Simulation summary

compound & symmetry & case & theory & remark & result & measured \\
\hline
NbAsP & C2/m & - & PBE & - & density of electronic states g(E) within roughly 0.4 eV on either side of the Fermi level 0.162 states/eV per atom & - \\
HfSiC$_{2}$(11$\bar{2}$0) slab & R3m & 9.9 Å film & PBE & - & calculated minimum direct band gap 0.896 eV & - \\
W$_{2}$S$_{3}$Se & Pm & two-dimensional structure, 2 layers & HSE06@PBE & - & calculated band gap 1.94 eV & - \\
TaWTe$_{4}$ & P$\bar{6}$m2 & neutral Ta$_{\mathrm{W}}$ center, 24-atom cell, from the pure elements & LDA & doubtful: it includes the strain energy of another functional's geometry & defect formation enthalpy ΔH$_{f}$ -0.88 eV & - \\
SnGe & R$\bar{3}$m & P$_{\mathrm{Ge}}$ center, 25% P & PBE+D3(BJ) & - & density of electronic states g(E) within roughly 0.4 eV on either side of the Fermi level 0.214 states/eV per atom & - \\
MoAsF & R3m & two-dimensional structure, 1 layer & PBE+D3(BJ) & doubtful & E$_{vac}$ − E$_{CBM}$ 4.58 eV & - \\
InAl$_{3}$O$_{6}$ & R3 & neutral V$_{\mathrm{Al}}$ center (site 1 of 3), 40-atom cell, from the pure elements & PBE+rVV10L & doubtful: it includes the strain energy of another functional's geometry & defect formation enthalpy ΔH$_{f}$ 11.57 eV & - \\
BAs & P6$_{3}$/mmc & two-dimensional structure, 1 layer & LDA & - & calculated band gap 0.73 eV & bulk BAs (zincblende, F-43m): band gap 1.82 eV \\
Hf4N3 & I4/mmm & - & PBEsol & - & unit-cell edge length a 4.480 Å; cell parameter along the c axis 9.023 Å & - \\
CdCl2-type CdBr$_{2}$ & - & two-dimensional structure, 2 layers & HSE06 & - & calculated band gap 4.28 eV & bulk CdBr2 (R-3m): band gap 4.5 eV \\
Ga$_{2}$PAs(11$\bar{2}$0) slab & P3m1 & 7.9 Å film & PBEsol & - & E$_{vac}$ − E$_{CBM}$ 3.87 eV & - \\
Hf$_{2}$ZrTiO$_{8}$ & I$\bar{4}$2m & neutral O$_{\mathrm{i}}$ center, 24-atom cell, from the pure elements & vdW-DF2 & doubtful: it includes the strain energy of another functional's geometry & defect formation enthalpy ΔH$_{f}$ 2.45 eV & - \\
epsilon-MoO$_{3}$ & - & F$_{\mathrm{O}}$ center (site 2 of 3), 1 in 24 & LDA & doubtful: it includes the strain energy of another functional's geometry & substitution energy -0.92 eV & - \\
R8 Si & R-3 & neutral Si vacancy (site 1 of 2), under -1% of biaxial strain in the (0001) plane, 32-atom cell & TPSS & - & calculated gap between the highest occupied and lowest unoccupied levels 0.000 eV & - \\
NbMoTe$_{4}$ & P$\bar{6}$m2 & neutral V$_{\mathrm{Nb}}$ center, 24-atom cell & r²SCAN & - & density of electronic states g(E) within roughly 0.4 eV on either side of the Fermi level 0.340 states/eV per atom & - \\
Ti2Sn2TeS3Se4 & - & sheet & MACE-MPA-0 (machine-learned potential) & - & formation enthalpy -0.69 eV per atom & - \\